First-principles data

## LiPdH3 in Pm-3m, cubic
r²SCAN results
net magnetic moment: 0.00 μB per atom

## O3-NaScO2 in R-3m
PBEsol results
net magnetic moment: 0.00 μB per atom

## Li2MgHg in F-43m, cubic
r²SCAN results
net magnetic moment: 0.00 μB per atom

## YReC in P42/mmc, tetragonal
r²SCAN+rVV10 results
net magnetic moment: 0.00 μB per atom

## HfVAl5Si in Pmm2, orthorhombic
PBE results
net magnetic moment: 0.00 μB per atom

## KNH2 in P21/m, monoclinic
optB86b-vdW results
net magnetic moment: 0.00 μB per atom

## V3Te4 in C2/m, monoclinic
r²SCAN+rVV10 results
remark: the magnetic order is undecided
net magnetic moment: 0.00 μB per atom

## Bi4O7 in P-1, triclinic
r²SCAN+rVV10 results
net magnetic moment: 0.00 μB per atom

## ZrNbSb in P4/nmm, tetragonal
PBE results
net magnetic moment: 0.00 μB per atom

## Rb4NaBi2 in R-3m
r²SCAN+rVV10 results
net magnetic moment: 0.00 μB per atom

## CuGaCl4 in P-42c, tetragonal
HSE06+D3 results
net magnetic moment: 0.00 μB per atom

## SrPrTeBr3 in P4mm, tetragonal
r²SCAN+rVV10 results
remark: 4f moments left out
net magnetic moment: 0.00 μB per atom